First-principles data

Calculations on CaWO4 (calcium wolframate) (P2/c) with r2SCAN yield a shear modulus μ of 36 GPa and a Young's modulus (Y) of 95 GPa. Experiment gives CaWO4 (I41/a) a Young's modulus of 96 GPa. Experiment gives CaWO4 (tetragonal, I41/a) a shear modulus of 37.23 GPa (293 K, Hill average of measured adiabatic single-crystal elastic constants).
Calculations on Sr2Rh3Ge (R-3m) with r2SCAN yield a shear modulus μ of 45 GPa and a Young's modulus (Y) of 118 GPa.
With r2SCAN, we obtain for ScVO4 (scandium orthovanadate) (Cmcm) a shear modulus μ of 50 GPa and a Young's modulus (Y) of 128 GPa.
Calculations on Na3Mg4Sn4 (Immm) with r2SCAN+rVV10 yield a shear modulus μ of 15 GPa and a Young's modulus (Y) of 40 GPa.
Calculations on Nb7B4C4 (Immm) with r2SCAN yield a shear modulus μ of 201 GPa and a Young's modulus (Y) of 490 GPa.
With r2SCAN+U, we obtain for spherocobaltite (cobaltous carbonate) a shear modulus μ of 61 GPa and a Young's modulus (Y) of 160 GPa.
Calculations on InAl7Si16O40(O2)4 (P1) with r2SCAN+rVV10 yield a shear modulus μ of 37 GPa and a Young's modulus (Y) of 93 GPa.
With r2SCAN, we obtain for HgInAsSe (R3m) a shear modulus μ of 21 GPa and a Young's modulus (Y) of 56 GPa.
Calculations on Ti2VO5 (C2/c) with r2SCAN+U yield a shear modulus μ of 86 GPa and a Young's modulus (Y) of 223 GPa.
Calculations on LiCa3RuO6 (R-3c) with r2SCAN yield a shear modulus μ of 64 GPa and a Young's modulus (Y) of 161 GPa.
Calculations on CaRuO3 (calcium ruthenium trioxide) (Pnma) with r2SCAN yield a shear modulus μ of 83 GPa and a Young's modulus (Y) of 218 GPa.
With PBEsol, we obtain for Zr3GaC2 (P63/mmc) a shear modulus μ of 110 GPa and a Young's modulus (Y) of 267 GPa.
With r2SCAN, we obtain for V3Pd5 (Pbam) a shear modulus μ of 70 GPa and a Young's modulus (Y) of 186 GPa.
Calculations on Na8Tl7PbNi8F48 (P3) with r2SCAN yield a shear modulus μ of 20 GPa and a Young's modulus (Y) of 53 GPa.
Calculations on TiNbMo (Fmm2) with r2SCAN+rVV10 yield a shear modulus μ of 44 GPa and a Young's modulus (Y) of 121 GPa.
With r2SCAN+rVV10, we obtain for barylite-1O (BaBe2Si2O7) a shear modulus μ of 72 GPa and a Young's modulus (Y) of 173 GPa.